{"formula": "Pd5SnAs", "sg": "P4/mmm", "xc": "r2SCAN", "nearest neighbours (Pd–As) [Å]": 2.51, "nearest neighbours (Pd–Sn) [Å]": 2.85}
{"formula": "Pd2PTe2", "sg": "P63/mmc, No. 194", "xc": "r²SCAN+rVV10", "nearest neighbours (Pd–P) [Å]": 2.60, "nearest neighbours (Pd–Te) [Å]": 2.66}
{"formula": "Tl6SeI2Br2", "sg": "C2/m, No. 12", "xc": "r²SCAN+rVV10", "nearest neighbours (Tl–Se) [Å]": 2.97, "nearest neighbours (Tl–Br) [Å]": 3.16, "nearest neighbours (Tl–I) [Å]": 3.32}
{"formula": "La2Ir3ZnSn4", "sg": "P-4m2, No. 115", "xc": "r2SCAN", "nearest neighbours (Ir–Sn) [Å]": 2.59, "nearest neighbours (Zn–Sn) [Å]": 2.69, "nearest neighbours (La–Sn) [Å]": 3.46}
{"formula": "CaPdCd2", "sg": "Pnma, No. 62", "xc": "r2SCAN", "nearest neighbours (Pd–Cd) [Å]": 2.77, "nearest neighbours (Ca–Pd) [Å]": 2.94}
{"formula": "CrPd5Pt2", "sg": "Pbam, No. 55", "xc": "r2SCAN", "nearest neighbours (Cr–Pd) [Å]": 2.70, "nearest neighbours (Pd–Pt) [Å]": 2.71}
{"formula": "ScPd7Au4", "sg": "P-1, No. 2", "xc": "r2SCAN", "nearest neighbours (Sc–Pd) [Å]": 2.76, "nearest neighbours (Pd–Pd) [Å]": 2.78, "nearest neighbours (Pd–Au) [Å]": 2.79}
{"formula": "YMnFeO5", "sg": "Pbam, No. 55", "xc": "r²SCAN+U", "nearest neighbours (Fe–O) [Å]": 1.88, "nearest neighbours (Mn–O) [Å]": 1.89, "nearest neighbours (Y–O) [Å]": 2.30}
{"formula": "Be2GeO4", "sg": "R-3", "xc": "r2SCAN", "nearest neighbours (Be–O) [Å]": 1.62, "nearest neighbours (Ge–O) [Å]": 1.75}
{"formula": "LaRhPt2Ga4", "sg": "R-3m, No. 166", "xc": "r2SCAN", "nearest neighbours (Pt–Ga) [Å]": 2.60, "nearest neighbours (Rh–Ga) [Å]": 2.62, "nearest neighbours (La–Ga) [Å]": 3.11}
{"formula": "Ac6CmO12", "sg": "R-3, No. 148", "xc": "r2SCAN", "nearest neighbours (Cm–O) [Å]": 2.12, "nearest neighbours (Ac–O) [Å]": 2.44}
{"formula": "Hf6PtTe2", "sg": "P-62m, No. 189", "xc": "r2SCAN", "nearest neighbours (Hf–Pt) [Å]": 2.67, "nearest neighbours (Hf–Te) [Å]": 2.94}
{"formula": "Ca3Au4Sn4", "sg": "Immm", "xc": "r2SCAN", "nearest neighbours (Au–Sn) [Å]": 2.73, "nearest neighbours (Ca–Au) [Å]": 3.21}
{"formula": "Zr2NiPd", "sg": "Amm2", "xc": "r2SCAN", "nearest neighbours (Zr–Ni) [Å]": 2.72, "nearest neighbours (Ni–Pd) [Å]": 2.74}
{"formula": "Ba2SbO2Se2", "sg": "I4/mmm", "xc": "r2SCAN", "nearest neighbours (Sb–O) [Å]": 2.23, "nearest neighbours (Sb–Se) [Å]": 2.74, "nearest neighbours (Ba–O) [Å]": 2.99}
{"formula": "La2CuAg", "sg": "Pmn21, No. 31", "xc": "r2SCAN", "nearest neighbours (Cu–Ag) [Å]": 2.82, "nearest neighbours (La–Ag) [Å]": 3.06, "nearest neighbours (La–Cu) [Å]": 3.06}